Simulation summary

- tetragonal CaZnF₄(112) surface in I4₁/a, no. 88, F-terminated, with 2 F beneath, from the bulk band edges: HSE06 ionization potential 10.41 eV
- wollastonite-2M (CaSiO₃), (100) face, O-terminated, with Si, 2 O and O beneath, from the bulk band edges: HSE06 ionization potential 9.17 eV
- cubic Ca₃AsBr₃(100) surface in Pm-3m, no. 221, CaBr₂-terminated, with Ca₂AsBr beneath, from the bulk band edges: r2SCAN+rVV10 ionization potential 4.21 eV
- orthorhombic BiScO₄(311) surface in Cmmm, no. 65, O-terminated, with O and BiSc beneath, from the bulk band edges: HSE06 ionization potential 7.30 eV
- orthorhombic MgNiSnO₄(101) surface in Imma, no. 74, terminated by a half-occupied layer of Ni, with Mg beneath, from the bulk band edges: r2SCAN+U ionization potential 4.36 eV
- triclinic Ga(SO₄)F(001) surface in P-1, no. 2, terminated by a half-occupied layer of Ga, with O beneath, from the bulk band edges: HSE06 ionization potential 10.55 eV
- monoclinic Cu₂Ga₂Se₃S(11-1) surface in C2, no. 5, Cu-terminated, with GaSe₂ beneath, from the bulk band edges: r²SCAN ionization potential 5.09 eV
- triclinic NaLiCO₃(001) surface in P1, no. 1, Na-terminated, with Na and O beneath, from the bulk band edges: HSE06 ionization potential 5.74 eV